Calculated properties

## Rb2NiPt2Se4 (Fmmm)
r2SCAN+rVV10 results
distance to the convex hull: 13 meV per atom
cohesive energy: 4.05 eV per atom
crystal density: 6.62 g/cm³
formation energy E_f calculated with spin–orbit coupling (SOC): -0.744 eV per atom

## Ra2US4 (Pbam)
r2SCAN+rVV10 results
net spin moment: 0.29 μB per atom